Computed values

CaFeIrP2 [I-4m2] by r2SCAN -> atomic volume 15.1 Å^3/atom
Al4As5In4Sb3 [Cm], neutral antimony vacancy (V_{Sb}) (next to 1 Al and 3 In), 32-atom supercell by HSE06 -> calculated HOMO-LUMO gap 0.000 eV
AsGaS2Y4 [P2/m], neutral arsenic vacancy (V_{As}), 32-atom supercell by PBEsol -> electronic density of states near the Fermi level (within about 0.4 eV) 0.410 states/eV per atom
MgMnPd6 [I4mm] by AM05 -> magnetization M 0.57 μB/atom
Co2La6Rh [P-31m] by PBEsol (remark: without LO-TO splitting) -> highest Γ-point phonon frequency 152 cm-1
InLaSe2TeZn [Pm] by AM05 -> hole conductivity effective mass (directional harmonic mean) 0.646 m_e
Nb2AsP [Cm] by r²SCAN+rVV10 (remark: doubtful: it includes the strain energy of another functional's geometry) -> ΔE_f -0.93 eV atom⁻¹
CCuNb2 (11-20) [P63/mmc], film 6.2 angstroms in thickness by N12 -> work function 2.99 eV
BiCuRb5Sb [R3m] by PBEsol -> ΔE_f -0.30 eV atom⁻¹
Co13Ni3 [Amm2], neutral cobalt vacancy (V_{Co}) (site 6 of 7), Ni-rich limit, 32-atom supercell by PET-OMat-S (machine-learned potential) -> ΔE_f 1.69 eV
BiCaIn2 [P4/mmm], neutral calcium vacancy (V_{Ca}), pure-element reservoirs, 32-atom supercell by HSE06 (remark: doubtful: it includes the strain energy of another functional's geometry) -> ΔE_f 1.96 eV
ZnP2O4H4 [Pmma], neutral Zn vacancy, 44-atom cell, from the pure elements by r²SCAN+D3(BJ) -> ΔE_f 7.30 eV